First-principles data

Y2La2CSb2 (I4/mmm, No. 139) by r2SCAN+rVV10 => nearest-neighbour bond length d(Y–C) 2.41 Å, nearest-neighbour bond length d(La–C) 2.70 Å, nearest-neighbour bond length d(Y–Sb) 3.27 Å
Au8Cr (I4/mmm, No. 139) by DFT-r2SCAN => shortest Au–Au distance 2.85 Å, nearest-neighbour bond length d(Cr–Au) 2.87 Å
Ba2(PO4)I (P21/c) by DFT-r2SCAN => nearest-neighbour bond length d(P–O) 1.53 Å, nearest-neighbour bond length d(Ba–O) 2.63 Å, nearest-neighbour bond length d(Ba–I) 3.63 Å
LaY2In (P4/mmm) by DFT-r2SCAN => nearest-neighbour bond length d(Y–In) 3.26 Å, nearest-neighbour bond length d(La–Y) 3.67 Å
SnMnMg14 (Amm2, No. 38) by DFT-r2SCAN => shortest Mg–Mg distance 3.08 Å, nearest-neighbour bond length d(Mg–Mn) 3.08 Å, nearest-neighbour bond length d(Mg–Sn) 3.11 Å
Ag8TeSe6 (Pmn2_1, No. 31) by DFT-r2SCAN => nearest-neighbour bond length d(Te–Se) 2.54 Å, nearest-neighbour bond length d(Ag–Se) 2.57 Å
Au2Se (Pn-3m, No. 224) by r2SCAN+rVV10 => nearest-neighbour bond length d(Au–Se) 2.38 Å
Ni2Eu2Si (Immm, No. 71) by DFT-r2SCAN => nearest-neighbour bond length d(Ni–Si) 2.35 Å, nearest-neighbour bond length d(Eu–Ni) 3.00 Å
Pd2RhCaB (P4/mmm, No. 123) by DFT-r2SCAN => nearest-neighbour bond length d(Rh–B) 2.07 Å, nearest-neighbour bond length d(Pd–B) 2.13 Å, nearest-neighbour bond length d(Ca–Pd) 2.97 Å
Y8Te4Se3S (R-3m, No. 166) by r2SCAN+rVV10 => nearest-neighbour bond length d(Y–S) 2.71 Å, nearest-neighbour bond length d(Y–Se) 2.83 Å, nearest-neighbour bond length d(Y–Te) 3.09 Å
RuCuAgF6 (P4_2nm, No. 102) by DFT-r2SCAN => nearest-neighbour bond length d(Ru–F) 1.93 Å, nearest-neighbour bond length d(Cu–F) 2.03 Å, nearest-neighbour bond length d(Ag–F) 2.27 Å
nitronium hexafluoroantimonate (Cmmm, No. 65) by r2SCAN+rVV10 => nearest-neighbour bond length d(N–O) 1.11 Å, nearest-neighbour bond length d(Sb–F) 1.88 Å
C16H13NO6W (P-1, No. 2) by r2SCAN+rVV10 => nearest-neighbour bond length d(H–C) 1.08 Å, nearest-neighbour bond length d(C–O) 1.15 Å, nearest-neighbour bond length d(N–C) 1.31 Å, nearest-neighbour bond length d(W–C) 2.00 Å
TiTl2Sb2Se6 (C2/m, No. 12) by r2SCAN+rVV10 => nearest-neighbour bond length d(Ti–Se) 2.59 Å, nearest-neighbour bond length d(Sb–Se) 2.82 Å, nearest-neighbour bond length d(Tl–Se) 3.18 Å
Ag4LaCa2 (Immm, No. 71) by DFT-r2SCAN => shortest Ag–Ag distance 2.73 Å, nearest-neighbour bond length d(Ca–Ag) 3.10 Å, nearest-neighbour bond length d(La–Ag) 3.34 Å
IrRhY2 (P4/mmm, No. 123) by DFT-r2SCAN => nearest-neighbour bond length d(Y–Ir) 2.96 Å, nearest-neighbour bond length d(Y–Rh) 2.96 Å